First-principles data

the gas-phase reaction Ru(C2H5)Cp(CO)2 + Si(CH3)(OSiH3)3 → Ru(C2H5)(CH3)(CO)2 + Si(OSiH3)3(cyclo[CHCHCHCHCH]) (second reactant: a molecular model of a methyl; surface modeled: a low-k organosilicate) was studied in r2SCAN-D4//ωB97X-D3(BJ) (remark: not checked against measurements; another of the model's groups binds in the highest saddle, which may lie too low; part of the path wasn't followed, so the barrier may be higher), where its activation enthalpy at 298 K (from separated reactants, singlet path) equals 252.0 kJ/mol.
Within CCSD(T)//ωB97X-D3(BJ), the gas-phase formation of SiH₂ClCH₃ and SiH₃CH₃ from SiHCl(CH₃)₂ and SiH₄ via ligand exchange (remark: not checked against measurements) is found to have an activation enthalpy at 298 K (from separated reactants, singlet path) of 281.9 kJ/mol.
the protonolysis reaction Ga(CH₃O)(CH₃)₂(g) + CH₃OH(g) → Ga(CH₃O)₂(CH₃)(g) + CH₄(g) was studied in PW6B95-D3(BJ)//ωB97X-D3(BJ) (remark: the same calculation in ωB97M-V missed its lab check on activation energies), where its activation enthalpy at 298 K (from separated reactants, singlet path) equals 51.0 kJ/mol.
the gas-phase reaction MoOCl4 + Si(CH3)(OSiH3)3 → Mo(OSi(OSiH3)3)(CH3)Cl4 (second reactant: a molecular model of a methyl; surface modeled: a low-k organosilicate) was studied in r2SCAN-D4//ωB97X-D3(BJ) (ωB97X-V for some structures) (remark: not checked against measurements; a lower saddle may exist), where its activation enthalpy at 298 K (from separated reactants, singlet path) equals 195.9 kJ/mol.